We ran SevenNet-l3i5 (machine-learned potential) on orthorhombic SnGeO₄(010) surface (space group Cmmm) (film thickness 9.8 Å) and found that its surface energy is 1.00 J/m2.